Calculated properties

r2SCAN predicts that an oxygen vacancy paired with a germanium vacancy in tetragonal GeO2 (net charge -2 e) (remark: such values missed their lab check) has an initial-state chemical shift of the oxygen 1s binding energy for one atom 2.0 Å from the centre of the defect, referenced to the perfect lattice of -1.76 eV, an O 1s core-electron binding energy shift ΔCEBE referenced to defect-free bulk (initial-state model, mean of 2 atoms at a distance of 2.2 Å from the defect centre) of -2.15 eV, an initial-state chemical shift of the oxygen 1s binding energy for one atom 2.3 Å from the centre of the defect, referenced to the perfect lattice of -2.55 eV, an initial-state chemical shift of the germanium 2p binding energy for one atom 2.4 Å from the centre of the defect, referenced to the perfect lattice of -0.36 eV, an initial-state chemical shift of the germanium 2p binding energy for one atom 2.8 Å from the centre of the defect, referenced to the perfect lattice of 0.01 eV and an initial-state O 1s core-level shift (CLS, binding-energy scale) from the perfect lattice for one atom in the shell 2.9 Å from the defect center, ranked 3rd of the shell's 3 site classes by decreasing value of -2.62 eV.
PBEsol predicts that the band of the bend of SiH bonded to Si (mixed with the bend of SiH bonded to three Si; one mode per cell) at the reacting site after the step SiH2Cl* → SiH* + HCl(g) (at two bonded surface atoms (Si-SiH2Cl and Si-H)) on otherwise hydrogen-terminated Si(110) surface (1.3 nm² surface cell) (remark: not checked against measurements; the product may have lower forms) has an IR intensity per cell with the field normal to the surface of 2.3 km/mol.
PBEsol + a wind-force scattering model predicts that the vacancy-mediated Mo self-diffusion jump in cubic Mo3Al (Pm-3n, No. 223) (jump vector (0.5, 0, 0) in fractional coordinates, jump length 2.47 Å) (remark: the same calculation in r2SCAN missed its lab check; the calculated sign isn't robust; its sign is often wrong in transition metals) has an electron-wind parameter K = ρZ_wind for I ∥ jump vector, counted negative when the wind drives the atom along the electron flow of -90 micro-ohm cm.
a collision-limit estimate on PBE0-D3(BJ) predicts that the gas-phase reaction InH2(NCO) → InH2 + NCO (remark: not checked against measurements) has a common logarithm of an upper bound on the high-pressure-limit rate constant in s⁻¹ at 200 °C of -25.4, a common logarithm of an upper bound on the high-pressure-limit rate constant in s⁻¹ at 300 °C of -18.0 and a common logarithm of an upper bound on the high-pressure-limit rate constant in s⁻¹ at 400 °C of -12.7.
optB88-vdW//rev-vdW-DF2 predicts that adsorbed cyclo[C(CCH2)CHCHCHCH] on the Ni-terminated δ-Ni2Si(100) surface (axes b < a < c) (remark: the same calculation in rev-vdW-DF2 missed its lab check) has an adsorbate binding energy (negative = attractive) of -2.80 eV and an E_f (vs. CH4(g), H2(g)) of 7.29 eV.
r2SCAN-D4//ωB97X-D3(BJ) gives the gas-phase dissociative electron attachment e⁻ + GeEt → Ge + C2H5⁻ (remark: not checked against measurements; an atom's spin-orbit lowering may be too small) a thermodynamic energy threshold E_thr at 0 K of 2.74 eV.
r2SCAN gives the B-doped Σ3 (111)[1-10] coherent twin grain boundary of fcc Cu (solute coverage 1.51 atoms/nm²) (remark: this method missed its lab check; the solute's site lies off the boundary plane) a min. E_seg, E(most stable segregation site) − E(most stable site in bulk Cu) of 0.01 eV.
rev-vdW-DF2 predicts that SiBr3 on the (110) surface of molybdenum (remark: some starts fell apart, so it may be short-lived) has a total net Bader charge summed over the adsorbate atoms of -0.79 e, an adsorption-induced work function change at a coverage of one adsorbate per 1.12 nm² of -0.61 eV and a maximum harmonic vibrational wavenumber of the adsorbate of 272 cm^-1.
HSE06 gives a boron vacancy paired with an oxygen atom occupying a nitrogen lattice site in cubic BN (F-43m, No. 216) (ground-state configuration in each charge state) (remark: it may have changed its form; not checked against measurements) an E_v-referenced 0/-1 charge-state transition energy at -2% biaxial strain in the (001) plane, most favourable orientation of 2.109 eV.
r2SCAN gives an interstitial silver atom in cubic Y2O3 (Ia-3, No. 206) a Q_Bader(Ag), q = +3 of 0.88 e, a Q_Bader(Ag), q = +2 of 0.70 e and a Q_Bader(Ag), q = +1 of 0.45 e.
transition-state theory on r2SCAN+rVV10 gives the reaction [C6H5N]H* + CoCp2 → [C6H5N]Co(C5H5)* + CpH (CoCp2 = bis(cyclopentadienyl)cobalt) at a full inhibitor layer of aniline (bound by aniline → C6H6N* + ½ H2; 2.0 per nm²) on clean (0001) facet of Co (10 Pa gas pressure, 1.47 nm² cell) (remark: not checked against measurements; a spectator ligand has slipped on or left its metal; with estimated vibrations) a log10 of the net turnover frequency in s⁻¹ at 150 °C, neglecting competing reactions of -12.5, a log10 of the net turnover frequency in s⁻¹ at 250 °C, neglecting competing reactions of -10.4 and a log10 of the net turnover frequency in s⁻¹ at 350 °C, neglecting competing reactions of -8.9.
HSE06 (relaxed in HSE06) predicts that F on O's site in amorphous InGaZnO4 of low density (5.24 g/cm³) (at an O site originally bonded to Zn at 1.99 Å, Zn at 2.00 Å, In at 2.05 Å, In at 2.16 Å) (remark: a learned potential made the glass; not checked against measurements; one site in one model; the ion has left its site, so it's more like an interstitial near a neutral vacancy) has a (+1/-1) charge transition level below the CBM of -0.15 eV.
r2SCAN+rVV10 predicts that the reaction RuCpEt(CO)2 → Ru(C5H5)Et(CO)* + CO (RuCpEt(CO)2 = dicarbonyl(cyclopentadienyl)(ethyl)ruthenium) at a full inhibitor layer of bis(dimethylamino)dimethylsilane (bound by SiMe2(NMe2)2 + H* → SiC4H12N* + C2H7N; 0.7 per nm²) on methylated a-SiO2 slab modeling SiOCH, bearing 2.8 Si-CH3 groups and 1.4 OH groups per nm² (surface cell area 1.45 nm²) (remark: not checked against measurements; one patch of a glass that a learned potential made; the slab may have a lower form) has an energy of the adsorbed products relative to the separated reactants of 2.01 eV and a ΔE_rxn (separated reactants → separated products) of 1.97 eV.
r2SCAN predicts that a Ga atom (bonded to 4 O; 3.61 Å from the defect) at an O vacancy holding two H (charge 0; as two H on metals; the missing O was bonded to 4 In; nearest metals In at 2.1 Å, In at 2.2 Å, In at 2.6 Å, In at 2.6 Å and In at 3.3 Å) in a-In–Ga–Zn–O with cation ratio In:Ga:Zn = 4:2:3 (remark: such values missed their lab check; a learned potential made the glass) has a C_Q(⁷¹Ga) of -21.6 MHz and a quadrupolar asymmetry parameter η_Q of 0.54.
r2SCAN+rVV10 gives SrTiO3 perovskite ((110)-oriented film under +0.5% biaxial strain, space group P1) (remark: not checked against measurements; its symmetry isn't settled) an ECN of Ti of 5.9, a largest deviation of Ti from its ideal lattice site of 0.08 Å and a largest deviation of O from its ideal lattice site of 0.12 Å.
r2SCAN+rVV10 predicts that Mg-substituted wurtzite ZnO (58.3% cation-site substitution) (relaxed lattice parameters and positions (zero stress), one Mg28Zn20O48 SQS, no configurational averaging) has an average QTAIM atomic charge of Mg of 1.73 e, an average QTAIM atomic charge of Zn of 1.27 e and an average QTAIM atomic charge of O of -1.54 e.
rev-vdW-DF2 predicts that an ordered monolayer of the aminosilane C16H21NSi (O-H* + R-SiMe2(NMe2) → O-SiMe2R* + HNMe2, R = biphenyl-4-yl) on α-Al2O3(0001) hydroxylated to 15.3 bridge-bonded OH per nm² (surface density 2.56 molecules per nm², 2 in each cell) has an average number of molecule–surface bonds of 1 per molecule and an average Si–O bond length (molecule–surface) of 1.67 Å.
r2SCAN+rVV10 predicts that one zinc atom on an unsupported 1T-TiS2 monolayer with two sulfur vacancies, one on each side, at the closest possible distance (at the saddle point for penetration through the sheet) has an atom-to-midplane distance of the sheet of 0.24 Å, a Bader partial charge of zinc of 0.14 e, a Hirshfeld-partitioned spin magnetization on Zn of 0.01 μB, a total magnetisation of 3.95 μB, a nearest-neighbour Zn–S distance of 2.44 Å and a nearest-neighbour Zn–Ti distance of 2.48 Å.
r2SCAN+rVV10//rev-vdW-DF2 predicts that the elementary step cyclo[C(CHC)CHCHCHCHCH]* → cyclo[C(CHC)CHCCHCHCH]* + H* on the Ru(0001) surface (remark: the same calculation in rev-vdW-DF2 missed its lab check) has an activation barrier relative to the adsorbed reactant of 0.88 eV.
r2SCAN+rVV10 gives the reaction N-H* + Sn(NMe2)4 → N-Sn(NMe2)3* + HNMe2 (first ligand exchange) on (0001) surface of β-Si3N4 covered by 6.0 NH2 and 6.0 NH per nm² (1.50 nm² supercell) (remark: not checked against measurements) a binding energy before reaction (negative if bound) of -0.91 eV, a ΔE_rxn from the separated reactants to the separated products of -0.63 eV, a ΔE_rxn from the separated reactants to the separated products, at the most favourable site found of -0.69 eV and a reaction energy ΔE, separated reactants → adsorbed products (before desorption) of -0.36 eV.
RPBE on rescaled rev-vdW-DF2 geometries gives interstitially dissolved F in the subsurface region of NiAl(110) terminated by Al and Ni (1.4 F nm⁻², minimum-energy subsurface site no deeper than 2.15 Å) (remark: the same calculation in rev-vdW-DF2 missed its lab check on pure metals; reference state: has an imaginary mode, so a lower structure may lie near) an E_rel with respect to F_ads of 3.48 eV.
r2SCAN+rVV10 gives an unsupported (011) nanosheet comprising 8 cationic layers of orthorhombic Pca21-HfO2 (c-axis polarization, 1×2 surface periodicity, positive face gaining and negative face losing 1 O²⁻ per 74 Å²) (remark: not checked against measurements) a Δd_1,2/d_bulk (cation layers counted from the positive-polarization face) of -16.8 %, a Δd_2,3/d_bulk (cation layers counted from the positive-polarization face) of 5.1 %, a Δd_3,4/d_bulk (cation layers counted from the positive-polarization face) of -2.9 %, a Δd_4,5/d_bulk (cation layers counted from the positive-polarization face) of 1.4 %, a Δd_5,6/d_bulk (cation layers counted from the positive-polarization face) of -1.9 % and a Δd_6,7/d_bulk (cation layers counted from the positive-polarization face) of 5.1 %.
LAK predicts that an O vacancy in a stack of orthorhombic Hf0.5Zr0.5O2 between W(001) electrodes with 6.0 more O per nm² (at interface 1, 2.1 Å away from the last atomic plane of the electrode, bonded to 1×W and 2×Zr, 7.5×10¹³ cm⁻²) (remark: one site in one model; only its sign was checked against measurements) has a change in electron barrier height, ΔΦ_B,n (positive = higher EWF) of -0.19 eV.
r2SCAN gives a Zn atom (neighbours O at 1.92, 1.96, 1.99 and 2.10 Å; nearest metal Zn at 2.79 Å; 4.49 Å from the defect) at an O vacancy (charge +1; the missing O was bonded to 1 Ga and 3 Zn; nearest metals Ga at 1.5 Å, Zn at 1.9 Å, Zn at 2.2 Å, Zn at 2.3 Å and Zn at 3.4 Å) in amorphous Ga-Zn oxide (Ga:Zn = 1:5) (remark: a learned potential made the glass; this form is never the stable one in HSE06) a site-projected s spin magnetisation (PAW sphere) of 0.002 electrons, an on-site p spin magnetisation within the PAW radius of 0.003 electrons and a d spin density integrated over the atom's PAW sphere of 0.004 electrons.